DFT results

Within ωB97M-V//ωB97X-D3(BJ), the gas-phase dissociative electron attachment e⁻ + Te(SiMe3)F → Te(SiMe3) + F⁻ (remark: not checked against measurements) is found to have a reaction threshold energy from thermochemistry at 0 K of 0.07 eV.
the aqueous conversion of [Ga(HP2O7)(OH)(H2O)3]⁻ (octahedral, singlet, ligand bound by 2 phosphoryl O, protonated at phosphoryl O) to [Ga(HP2O7)(OH)(H2O)2]⁻ (trigonal bipyramidal, singlet, ligand bound by 2 phosphoryl O, protonated at phosphoryl O) (balanced by liquid water; ligand, in any protonation state: pyrophosphate) was studied in ωB97M-V/SMD//B3LYP-D4 with no outer waters (remark: not checked against measurements), where its ΔG°(25 °C) equals 6.3 kJ mol⁻¹.
the reaction Ta(N(CH3)2)3(NH3)* → Ta(N(CH3)2)2(NH3)* + N(CH3)2* on N-terminated ε-TaN(10-11) was studied in rev-vdW-DF2, where its transition-state Ta–N bond length for the bond being broken equals 3.01 Å, its magnitude of the TS imaginary frequency with the slab atoms held fixed equals 63 cm^-1, its net Bader charge of the adsorbate at the transition state equals -0.13 e and its E_ZPE(TS) − E_ZPE(IS) equals -0.04 eV.
the gas-phase reaction Ru(iPr-amd)2 + H2O → Ru(OH)(iPr-amd) + HiPr-amd (iPr-amd: N,N'-diisopropylacetamidinato) was studied in transition-state theory on ωB97M-V//PBE0-D3(BJ) (remark: not checked against measurements; the saddle lies below the separated products; the barrier from the reactants' complex may be much higher), where its log10 k_eff (s⁻¹) per molecule at 100 Pa co-reactant pressure and 200 °C equals -1.8, its log10 k_eff (s⁻¹) per molecule at 100 Pa co-reactant pressure and 300 °C equals 0.3 and its log10 k_eff (s⁻¹) per molecule at 100 Pa co-reactant pressure and 400 °C equals 1.7.
the reaction of adsorbed CH₃OH with adsorbed F to give adsorbed CH₃O and adsorbed HF on Mo(110) pre-covered with 10.7 F atoms per nm² (1.12 nm² surface supercell) was studied in RPBE//rev-vdW-DF2 (remark: not checked against measurements; the layer rearranges into a lower form than its reference; the layer rearranges into a higher form than its reference, and a lower one may exist; an adsorbed state may be short-lived; the layer has a lower arrangement that the search missed), where its ΔEr (each adsorbed species calculated separately) equals -0.21 eV.
The reaction ethanedithiol → C2H5S2* + H* (by C-H scission; ethanedithiol = 1,2-ethanedithiol) on Ru (0001), bare (1.01 nm² slab cell, gas phase at 10 Pa) was studied in transition-state theory on optB88-vdW//r2SCAN+rVV10 (remark: r2SCAN+rVV10 missed its lab check on sticking probabilities; with estimated vibrations), where its base-10 logarithm of the unimolecular rate constant from the adsorbed state in s⁻¹ at 250 °C equals 7.4.
Within TASK, a stack of SiO2 on the polar faces of 4H-SiC (model 4) (interface 1, the Si face, (0001), of 4H-SiC against SiO2) (remark: one small model of the interface; the same calculation in HSE06 missed its lab check) is found to have a valence band offset (VBM of 4H-SiC less that of amorphous SiO2) of 2.31 eV and a conduction band offset (CBM of amorphous SiO2 less that of 4H-SiC) of 3.23 eV.
a polar o-phase (Pca21) Hf₀.₅Zr₀.₅O₂ (010) film with 6 layers of metal ions and vacuum on both sides (adsorbate-free, polar along c, Hf and Zr ordered in alternate layers) was studied in HSE06 on r2SCAN+rVV10 geometries (remark: this method missed its lab check; the k-mesh can miss a band edge), where its ionization energy from the bulk VBM averaged over both surfaces equals 8.48 eV.
Si₂H₆ adsorbate on hydroxylated rutile SnO₂(110) with surface densities of 4.7 nm⁻² terminal OH and 4.7 nm⁻² bridging OH (coverage 0.78 per nm², reacted: split into 2 × SiH3 (on O), 1 Si-Si bond opened) was studied in r2SCAN+rVV10 (remark: not checked against measurements; electrons probably enter the slab's conduction band, so it's sensitive to the cell and method; depends on the slab's thickness; other products may be lower), where its energy of reactive adsorption from the gas phase, negative for exothermic adsorption equals -1.15 eV.
SiCl3 adsorbed on Si-terminated ZrSi2(021) (axes c < a < b) was studied in optB88-vdW//rev-vdW-DF2 (remark: the same calculation in rev-vdW-DF2 missed its lab check), where its ΔE_form with HCl, SiH₄ and H₂ gases as the energy reference equals -3.64 eV.
Within PBE0-D3(BJ)//ωB97X-D3(BJ), the gas-phase dissociative ionization e⁻ + Mo(SiMe3)F5 → MoF5 + SiMe3⁺ + 2 e⁻ (remark: not checked against measurements; the neutral has a lower form) is found to have a reaction threshold energy from thermochemistry at 0 K of 7.64 eV.
the SeOCl + Cl⁻ channel of DEA to gaseous SeOCl₂ was studied in B2GP-PLYP-D3(BJ)//ωB97X-D3(BJ) (remark: not checked against measurements), where its reaction threshold energy from thermochemistry at 0 K equals -1.33 eV.
Within HSE06 on r2SCAN geometries, an O atom (bonded to 3 In and 1 Ga at 1.94 to 2.27 Å) in InGaZnO₄ (amorphous, quench rate = 3 K/ps) (sample 1, generated by quenching, no defect introduced) (remark: such values missed their lab check; a learned potential made the glass) is found to have an oxygen-17 quadrupolar coupling C_Q of 2.91 MHz.
the reaction acac* + NH3* → Hacac* + NH2* on Rh(211) (Hacac: acetylacetone (enol), acac: acetylacetonate) was studied in RPBE//rev-vdW-DF2 (remark: a lower minimum lies just before the saddle), where its activation energy relative to the separately adsorbed reactants equals 1.06 eV.
gaseous SiCl3(OSiMe3) (name: trichloro(trimethylsiloxy)silane) was studied in binary-encounter-Bethe (BEB) theory on Hartree-Fock orbitals with an ωB97M-V threshold (remark: not checked against measurements), where its σ_ion (total, electron impact, 100 eV) equals 23.1 Å², its σ_ion (total, electron impact, 200 eV) equals 18.2 Å², its σ_ion (total, electron impact, 500 eV) equals 10.6 Å² and its σ_ion (total, electron impact, 1000 eV) equals 6.38 Å².
Within HSE06-D3(BJ)//r2SCAN+rVV10, the reaction [C2H5O]* + Hf(NMe2)4 → NMe2* + [C2H5O]Hf(NMe2)3 (Hf(NMe2)4 = tetrakis(dimethylamido)hafnium) at a full inhibitor layer of ethanol (bound by EtOH + OH* → C2H5O* + H2O; 5.6 per nm²) on native copper oxide modeled as Cu₂O(100) with 5.6 bridging OH nm⁻² (1.43 nm² surface unit cell) (remark: not checked against measurements) is found to have an energy of the separated products relative to the separated reactants of 0.58 eV.